crystal & system & functional & remark & result \\
\hline
Mo(CO)6 adsorbed on the hydroxylated bixbyite In2O3 (111) surface (3.4 bridging OH nm⁻²) & undissociated, 0.56 molecules/nm² & RPBE-D3//r2SCAN+rVV10 & not checked against measurements & binding energy to the surface (negative if bound) -0.34 eV \\
Ru(Me-amd)2(CO)2 adsorbed on Ru(10-15) precovered with 17.7 Si per nm² & 1.69 nm² cell, Me-amd: N,N'-dimethylacetamidinate & r2SCAN+rVV10//rev-vdW-DF2 & the same calculation in rev-vdW-DF2 missed its lab check on clean surfaces; the layer is metastable & ΔE$_{ads}$ (negative for stable adsorption) -2.96 eV \\